DFT results

At the N12 level, monoclinic B2 Ba2 Cd1 O6 (space group C2/m, monoclinic) (+2% axial strain in the [010] direction) shows a mean electronic relative permittivity of 3.430 and a long-wavelength refractive index (mean over directions) of 1.852.

At the r2SCAN level, orthorhombic Ag1 Li1 Se1 (space group Pmn2$_1$, orthorhombic) (remark: doubtful) shows a mean electronic relative permittivity of 6.150 and a long-wavelength refractive index (mean over directions) of 2.480.

At the PBEsol level, orthorhombic Ag2 Bi2 F4 S1 Se1 (space group Amm2, orthorhombic) shows a mean electronic relative permittivity of 5.595 and a long-wavelength refractive index (mean over directions) of 2.365.

At the r²SCAN+D4 level, tetragonal Ga2 Te5 (space group I4/m, tetragonal) (-2.4% axial strain in the [001] direction) shows a mean electronic relative permittivity of 12.16 and a long-wavelength refractive index (mean over directions) of 3.487.

At the AK13 level, monoclinic Ac3 Cs1 K2 Te6 (space group C2/m, monoclinic) shows a mean electronic relative permittivity of 4.404 and a long-wavelength refractive index (mean over directions) of 2.099.

At the PBEsol level, BaTiO3 (space group R-3) shows a mean electronic relative permittivity of 4.956, a long-wavelength refractive index (mean over directions) of 2.226 and a birefringence (extraordinary less ordinary index) of -0.149. When BaTiO3 (P4mm) is measured, the electronic permittivity is 5.76 (approximate, square of visible refractive index 2.4) and the size of the birefringence is 0.056 (single crystal, at 546 nm, 298 K). When BaTiO3 (perovskite, P4mm) is measured, the refractive index is 2.4.

According to PBEsol, KMg3ZnPAs2 (space group Pmm2) (remark: doubtful) has a mean electronic relative permittivity of 8.598 and a long-wavelength refractive index (mean over directions) of 2.932.

At the PBEsol level, SrCa5Se6 (space group C2/m) shows a mean electronic relative permittivity of 5.766 and a long-wavelength refractive index (mean over directions) of 2.401.

At the r2SCAN level, monoclinic K4 Pt2 S1 Se3 (space group C2, monoclinic) shows a mean electronic relative permittivity of 5.365 and a long-wavelength refractive index (mean over directions) of 2.316.

According to r²SCAN+D3(BJ)-ATM, hexagonal B1 Cs3 O3 (space group P6$_3$/m, hexagonal) has a mean electronic relative permittivity of 2.403 and a long-wavelength refractive index (mean over directions) of 1.550.

According to r2SCAN, tetragonal C4 Hf1 Si3 (space group P$\bar{4}$m2, tetragonal) (remark: doubtful) has a mean electronic relative permittivity of 8.582 and a long-wavelength refractive index (mean over directions) of 2.930.

According to PBEsol, monoclinic Ag2 Cd1 S3 Si1 Te1 (space group Cm, monoclinic) (remark: doubtful) has a mean electronic relative permittivity of 8.115 and a long-wavelength refractive index (mean over directions) of 2.849.

According to LDA, tetragonal Ca1 N2 Sn1 (space group P4/nmm, tetragonal) (remark: doubtful) has a mean electronic relative permittivity of 6.958 and a long-wavelength refractive index (mean over directions) of 2.638.

At the LDA level, orthorhombic Cl1 O2 Rb1 (space group Cmcm, orthorhombic) shows a mean electronic relative permittivity of 2.613 and a long-wavelength refractive index (mean over directions) of 1.617.

At the r²SCAN+D3(BJ)-ATM level, LaCO3F (space group P-62m) shows a mean electronic relative permittivity of 3.111, a long-wavelength refractive index (mean over directions) of 1.764 and a birefringence (extraordinary less ordinary index) of 0.123.

At the r²SCAN+D3(BJ)-ATM level, monoclinic Ac4 Br1 Cl1 N2 O2 (space group Cm, monoclinic) shows a mean electronic relative permittivity of 4.577 and a long-wavelength refractive index (mean over directions) of 2.139.